## Pd5Al3 intermetallic in P63/mcm, no. 193, neutral Xe interstitial (Xe(i)), 32-atom host supercell, Al-rich regime
rSCAN results
remark: doubtful: it includes the strain energy of another functional's geometry
formation enthalpy: 6.90 eV

## silver tin germanide (Ag14SnGe) in Amm2, no. 38, neutral Ag vacancy defect (Vac(Ag)) (site 3 of 7), pure-element reservoirs, 32-atom supercell
HSE06 results
remark: doubtful: it includes the strain energy of another functional's geometry
formation enthalpy: 0.67 eV

## BH3Na in P-1, no. 2, neutral B vacancy defect (Vac(B)), pure-element reservoirs, 60-atom supercell
r2SCAN+D3(BJ)-ATM results
remark: doubtful: it includes the strain energy of another functional's geometry
formation enthalpy: 2.76 eV

## cesium copper tin fluoride (Cs2Cu3SnF12) in R-3m, no. 166, neutral Cu vacancy defect (Vac(Cu)), pure-element reservoirs, 36-atom supercell
r2SCAN results
remark: not the ground state; doubtful
formation enthalpy: 4.17 eV